Al2YInN4 in Cm / PET-OMAD-S (machine-learned potential) (remark: without LO-TO splitting) / highest Γ-point phonon frequency 720 cm⁻¹
WNbS4 in Cmmm / DFT-r2SCAN / calculated energy gap 0.00 eV